Simulation summary

Task: estimate the PBEsol result for LaPbAlTiO6 (P4_2/mmc) (remark: doubtful).
Answer: mean electron effective mass 1.33 m_e

Task: estimate the rSCAN result for BaPbHfZrO6 (Pmmm) (uniaxially strained by +1% along [010]) (remark: doubtful).
Answer: mean electron effective mass 0.70 m_e

Task: estimate the PBEsol result for WMoO6 (P4cc) (+1% biaxial strain in the (110) plane) (remark: doubtful).
Answer: mean electron effective mass 0.24 m_e

Q: What does LDA give for MoSSe (P6_3mc)?
A: The mean electron effective mass is 0.51 m_e.

Task: estimate the PBE+D3(BJ) result for cubic perovskite RbMgF3.
Answer: mean electron effective mass 0.47 m_e

Q: What does PBEsol give for Sc3BN4 (P2_1/m)?
A: The mean electron effective mass is 0.47 m_e.

Task: estimate the PBEsol result for ZrSi3C4 (P3m1).
Answer: mean electron effective mass 1.30 m_e

Q: What does LDA give for a free-standing 2D crystal of ZrPI?
A: The mean electron effective mass is 0.54 m_e.

Q: What does LDA give for ordered Ga0.5Al0.5BN2 (Cm) (-3% (100) biaxial strain, out-of-plane dimension fixed)?
A: The mean electron effective mass is 0.55 m_e.

Q: What does PW91 give for BaFI (P4/nmm) (keeping the BaFBr lattice)?
A: The mean electron effective mass is 0.44 m_e.

Task: estimate the LDA result for a free-standing 2D crystal of MoS2.
Answer: mean electron effective mass 0.44 m_e

Task: estimate the LAK result for Sn2HfZrO6 (P4/mmm) (on the lattice of Pb2HfZrO6) (remark: doubtful).
Answer: mean electron effective mass 0.29 m_e

Task: estimate the PBE result for KSbO2 (R-3m) (remark: doubtful: the gap is so narrow that the bands may be inverted).
Answer: mean electron effective mass 0.37 m_e

Q: What does PBEsol+D3(BJ)-ATM give for GeSiC2 (P-6m2) (+0.5% uniaxial strain along [0001])?
A: The mean electron effective mass is 0.36 m_e.

Task: estimate the LDA result for CdSe2O5 (C2/c).
Answer: mean electron effective mass 0.80 m_e

Q: What does PBEsol give for PbGeZr2O6 (P4/mmm) (remark: doubtful)?
A: The mean electron effective mass is 0.28 m_e.

Q: What does PBE give for Lu2NbVO8 (I-4) (remark: doubtful)?
A: The mean electron effective mass is 2.87 m_e.

Task: estimate the LDA result for SnSiO4 (F-43m).
Answer: mean electron effective mass 0.50 m_e

Task: estimate the PBE result for ordered Mg0.25Hg0.25Zn0.5S (P3m1).
Answer: mean electron effective mass 0.15 m_e

Task: estimate the r2SCAN+D3(BJ) result for SbPF10 (P-1).
Answer: mean electron effective mass 1.26 m_e

Q: What does GFN1-xTB (tight binding) give for TiSi6C7 (R3m) (+1.5% biaxial strain in the (0001) plane, other dimensions held)?
A: The mean electron effective mass is 1.64 m_e.

Task: estimate the PBE+D2 result for Al3PAsSb (P3m1) (under 6 GPa pressure).
Answer: mean electron effective mass 0.33 m_e

Q: What does SCAN give for K2PtC2 (P-3m1)?
A: The mean electron effective mass is 0.22 m_e.

Task: estimate the PBEsol result for SnGe5Te6 (Pm) (remark: doubtful: the gap is so narrow that the bands may be inverted).
Answer: mean electron effective mass 0.19 m_e